DFT results

Calculations on the (160) face of Sr2Pt8P in #38 with DFT (r2SCAN) yield a surface energy of 1.41 J/m². With DFT (r2SCAN), we obtain for the (310) face of CuCdAlS3 in #20 a surface energy of 0.58 J/m². Calculations on the (112) face of PrZnGa3 in #107 with DFT (r2SCAN) yield a surface energy of 0.78 J/m². Calculations on the (110) face of Zn2TlSb2 in #108 with DFT (r2SCAN) yield a surface energy of 0.32 J/m². With DFT (r2SCAN), we obtain for the (102) face of MoCoB2 in #62 a surface energy of 2.95 J/m². Calculations on the (151) surface of Pd4Te in Fdd2 with DFT (r2SCAN) yield a surface energy of 1.05 J/m². With r2SCAN+U, we obtain for the (01-12) face of SrNi4O8 in #166 a surface energy of 0.84 J/m². Calculations on the (101) face of ScCrC2 in #59 with DFT (r2SCAN) yield a surface energy of 1.78 J/m². With DFT (r2SCAN), we obtain for the (110) face of AgCuAl2S4 in #82 a surface energy of 0.79 J/m². With r2SCAN+rVV10, we obtain for the (102) face of SrZnAsF in #129 a surface energy of 0.69 J/m². With r2SCAN+rVV10, we obtain for the (11-24) face of Y2Zn2Te in #187 a surface energy of 1.20 J/m². With DFT (r2SCAN), we obtain for the (102) face of Hf2NbAl in #123 a surface energy of 2.04 J/m². With DFT (r2SCAN), we obtain for the (10-11) surface of WCo3 in P-6m2 a surface energy of 2.24 J/m². Calculations on the (100) surface of AgSe2 in Pa-3 with r2SCAN+rVV10 yield a surface energy of 0.40 J/m². With DFT (r2SCAN), we obtain for the (105) face of Ba2Zn3As2O2 in #139 (remark: may be polar) a surface energy of 0.77 J/m². Calculations on the (110) face of Ti5Ru in #12 with DFT (r2SCAN) yield a surface energy of 2.22 J/m². With r2SCAN+rVV10, we obtain for the (01-12) face of Ba3LaO4 in #166 a surface energy of 0.75 J/m². Calculations on the (110) surface of Cu6MoO8 in Pm-3 with DFT (r2SCAN) yield a surface energy of 0.91 J/m². Calculations on the (100) surface of Nd2O2(CO3) in Cmcm with DFT (r2SCAN) yield a surface energy of 0.76 J/m². Calculations on the (116) face of Ti4WIr3 in #139 with DFT (r2SCAN) yield a surface energy of 2.62 J/m². Calculations on the (110) face of NbSbO5 in #9 with DFT (r2SCAN) (remark: perhaps lowered by a distortion) yield a surface energy of 0.86 J/m². With DFT (r2SCAN), we obtain for the (010) surface of Cu2MgSiSeS3 in Pmn21 a surface energy of 0.27 J/m². Calculations on the (021) face of BaTe2O6 in #63 with DFT (r2SCAN) (remark: may be polar) yield a surface energy of 0.81 J/m². Calculations on the (101) face of Nd5AsS5 in #12 with DFT (r2SCAN) yield a surface energy of 0.62 J/m².